Simulation summary

formula & system & theory & remark & result \\
\hline
amorphous Ga-Zn oxide (Ga:Zn = 5:1) & O atom (bonded to 2 Ga and 1 Zn; 2.60 Å from the defect) at interstitial H (charge +1; as a hydroxyl; nearest metals Ga at 2.4 Å, Zn at 2.6 Å, Ga at 2.6 Å, Zn at 3.1 Å and Ga at 3.1 Å) & HSE06 on r²SCAN geometries & such values missed their lab check; a learned potential made the glass; includes a lasting rearrangement of the glass & quadrupole coupling C_Q of ¹⁷O 4.93 MHz \\
amorphous GaZnO_x (Ga/Zn = 2/1) & O atom (bonded to 2 Ga and 1 Zn at 1.81 to 1.88 Å), quenched structure 5, no defects & LAK on r²SCAN geometries & such values missed their lab check; a learned potential made the glass & quadrupole coupling C_Q of ¹⁷O 3.76 MHz \\
a-InGaZnO (In:Ga:Zn = 1:4:1) & O atom (neighbours Ga at 1.86 Å (which has 4 O), Ga at 1.90 Å (4 O), Ga at 2.03 Å (5 O); 2.52 Å from the defect) at an O vacancy (charge +2; the missing O was bonded to 1 In and 2 Ga; nearest metals Ga at 2.6 Å, In at 2.6 Å, Ga at 2.8 Å, Ga at 3.0 Å and Ga at 3.2 Å) & HSE06 on r²SCAN geometries & such values missed their lab check; a learned potential made the glass & quadrupole coupling C_Q of ¹⁷O 5.65 MHz; field-gradient asymmetry η 0.52 \\
amorphous In-Ga oxide (In:Ga = 1:2) & O atom (bonded to 3 Ga; 2.47 Å from the defect) at interstitial H (charge +1; as a hydroxyl; nearest metals Ga at 2.4 Å, In at 2.6 Å, Ga at 3.1 Å, Ga at 3.2 Å and In at 3.2 Å) & LAK on r²SCAN geometries & such values missed their lab check; a learned potential made the glass; includes a lasting rearrangement of the glass & quadrupole coupling C_Q of ¹⁷O 4.58 MHz \\
amorphous InGaO_x (In/Ga = 2/1) & O atom (bonded to 4 In; to 3 In without the defect; 2.53 Å from the defect) at an O vacancy (charge +2; the missing O was bonded to 2 In and 1 Ga; nearest metals Ga at 1.9 Å, In at 2.5 Å, In at 2.8 Å, In at 3.2 Å and In at 3.6 Å) & HSE06 on r²SCAN geometries & such values missed their lab check; a learned potential made the glass; includes a lasting rearrangement of the glass; the sign means little, as η is near 1 & quadrupole coupling C_Q of ¹⁷O -2.75 MHz \\
a-InGaZnO (In:Ga:Zn = 2:3:1) & O atom (bonded to 2 In, 1 Ga and 1 Zn; 2.57 Å from the defect) at interstitial H (charge -1; as H on metal; nearest metals In at 1.8 Å, Zn at 1.9 Å, Ga at 2.3 Å, In at 2.6 Å and In at 3.5 Å) & HSE06 on r²SCAN geometries & such values missed their lab check; a learned potential made the glass; usually not the lowest form at this charge; includes a lasting rearrangement of the glass & quadrupole coupling C_Q of ¹⁷O -2.04 MHz \\